Simulation summary

| crystal | symmetry | system | functional | remark | result |
|---|---|---|---|---|---|
| a Si dangling bond (backed by two Si and one O) near the interface of HfO2 on Si(001) | - | 0.6 Å into the Si from interface 2, the lower (001) face of Si against HfO2, total charge 0, reaction: Si• + NH3 → Si-NH2 + H | RPBE + transition-state theory with a kT/h prefactor | one path at one site in one model; the bonds that change differ from those named; the released atom ends up bonded, not free; not checked against measurements | log10 k_r (s⁻¹, ZPE-corrected, T = 125 °C) 9.3; log10 k_r (s⁻¹, ZPE-corrected, T = 400 °C) 11.0 |
| the gas-phase reaction Cr(PF3)6 → Cr(PF3)5 + PF3 | - | - | ωB97M(2)//PBE0-D3(BJ) | this method missed its lab check | bond dissociation enthalpy, ΔH_298 227.1 kJ/mol |
| amorphous indium gallium zinc oxide (In:Ga:Zn = 1:1:2 in atomic ratio) with interstitial hydrogen | - | 162-atom cell, configuration 1, Fermi energy at the conduction band edge, ½H₂ reference | HSE06 (relaxed in HSE06) | a learned potential made the glass; not checked against measurements; includes a lasting rearrangement of the glass | defect formation energy at the lowest-energy site (q = -1, OH beside two trapped electrons) -0.15 eV |
| indium nitride | P6₃mc, no. 186 | substitutional S solute on the N site at the (0001) growth fault (I1), in the q = +1 charge state | PBEsol on r²SCAN geometries | not checked against measurements | dopant segregation energy at the site closest to the fault plane, taken from the side of the polar fault with the lower dopant energy, negative values meaning segregation is favored 0.023 eV; dopant segregation energy at the most favorable site near the fault, taken from the side of the polar fault with the lower dopant energy, negative values meaning segregation is favored -0.019 eV |
| ZrO₂ (polar orthorhombic, No. 29) doped with La on 3.12% of cation sites and F on 1.56% of anion sites | - | cell and ions relaxed to zero stress, single Zr₃₁LaO₆₃F SQS cell | r2SCAN meta-GGA | not checked against measurements | ε_∞ (mean) 4.99 |
| Al(CH₃) on NiAl(110) with mixed Al/Ni termination | - | A = 0.94 nm² | rev-vdW-DF2 | - | work function Φ at 7.5 nm⁻² 4.16 eV; q_Bader per adsorbate (average, 7.5 nm⁻²) 0.91 e; work function Φ at 8.5 nm⁻² 4.17 eV; q_Bader per adsorbate (average, 8.5 nm⁻²) 0.93 e; work function Φ at 9.6 nm⁻² 4.21 eV; q_Bader per adsorbate (average, 9.6 nm⁻²) 0.76 e |
| gaseous SeHBr | - | name: bromohydridoselenium | binary-encounter-Bethe (BEB) theory on Hartree-Fock orbitals with an ωB97M-V threshold | not checked against measurements | maximum total EI cross section 8.61 Å²; E(σ_max) for electron-impact ionization 60 eV |
| gas-phase DEA reaction e⁻ + AsO → As⁻ + O | - | - | PBE0-D3(BJ)//ωB97X-D3(BJ) | not checked against measurements | thermochemical reaction threshold ΔE(0 K) 3.94 eV |
| electron-impact ion-pair formation from gas-phase CFCl₂ giving CCl₂⁺ and F⁻ | - | - | B2GP-PLYP-D3(BJ)//ωB97X-D3(BJ) | not checked against measurements | thermochemical reaction threshold ΔE(0 K) 9.86 eV |
| niobium trialuminide | I4/mmm, no. 139 | H substituting for Al in an off-center position, Al on 2b sites, Al3Ti prototype (D0_22) | DFT (PBEsol) | not checked against measurements | formation energy relative to the most stable H site in the extreme Al-rich limit, where a native defect has zero formation energy 1.93 eV; formation energy relative to the most stable H site in the extreme Nb-rich limit, where a native defect has zero formation energy 0.65 eV; ΔE_f relative to the most stable H site (midpoint chemical potentials) 1.16 eV |
| a-InGaZnO (In:Ga:Zn = 1:3:2) | - | O atom (bonded to 3 In and 1 Zn; 3.78 Å from the defect) at interstitial H (charge -1; as H on metal; nearest metals Zn at 1.8 Å, In at 1.9 Å, Ga at 2.7 Å, In at 3.2 Å and Ga at 3.2 Å) | HSE06 on r²SCAN geometries | such values missed their lab check; a learned potential made the glass; usually not the lowest form at this charge | NQCC C_Q for ¹⁷O 2.67 MHz |
| interstitial C atom at the coincidence interface formed by the RuAl(110) and Ti(0001) surfaces | - | solute coverage 1 atom per 1.26 nm², 10:18 coincidence cell, 5.3° rotation, Ti strained -2.2% and -4.2% | r2SCAN meta-GGA | this method missed its lab check; an idealized interface, with no sites tried inside the Ti; a lower, rearranged form isn't counted; the conductor would break within itself first | Rice-Wang change in work of separation per solute atom, solute on the Ti fracture surface (negative if embrittling) 0.09 eV; solute-induced change in work of separation, with the solute on the Ti side after fracture 0.01 J m⁻² |